Computed values

| Compound | Symmetry | System | Functional | Result |
|---|---|---|---|---|
| TlGa3N4 | I-42m | - | HSE06 | V/N 12.6 Å3/atom |
| CdSiAs2 | Pna21 | face: (1 0 0) | a search for surface states (r2SCAN) | theoretical energy range of the band gap covered by surface states 0.05 eV; theoretical extent of occupied surface states into the band gap 0.00 eV; theoretical extent of unoccupied surface states into the band gap 0.05 eV |
| YRhGeO5 | Pbam, no. 55 | (120) face | r2SCAN | specific surface energy 1.61 J m⁻² |
| Tl2CdSiS4 | I-42m, no. 121 | - | r2SCAN | D_calc 5.67 g/cm3; formation energy with respect to competing phases 27 meV atom⁻¹; E_coh per atom 3.42 eV per atom |
| Sc2(CN2)3 | R-3c | - | HSE06 | theoretical energy band gap 4.71 eV |
| Mg7Zn3Ni5O15 | P1 | - | r2SCANh | E_form -2.21 eV per atom |
| Cu4Mg7GaAl4Se16 | P-4, no. 81 | - | r2SCAN | theoretical band gap including spin-orbit coupling 0.57 eV |
| Y2NiOs3Si4 | P-4m2 | - | r2SCAN | D_calc 9.40 g/cm3; formation energy with respect to competing phases 18 meV atom⁻¹; E_coh per atom 6.38 eV per atom; D(EF) 0.45 per eV per atom |
| Ta7WSi16 | F222, no. 22 | (001) face | r2SCAN | specific surface energy 2.38 J m⁻² |
| Tl2Si2O5 | Fm-3m | - | HSE06 | E_form -2.22 eV per atom |
| KSc3In2Se2S4 | C2/m, no. 12 | - | r2SCAN+rVV10 | D_calc 4.09 g/cm3; formation energy with respect to competing phases 50 meV atom⁻¹; E_coh per atom 4.69 eV per atom |
| NiAu30ZnTl16As4P28 | Pm | - | r2SCAN | D_calc 10.08 g/cm3; formation energy with respect to competing phases 29 meV atom⁻¹; E_coh per atom 3.27 eV per atom; D(EF) 0.32 per eV per atom |